Simulation summary

When the (101) surface of LiBiSnS4 in P4/nnc is calculated with r2SCAN+rVV10 (remark: perhaps lowered by a distortion), the surface energy is 0.39 J/m².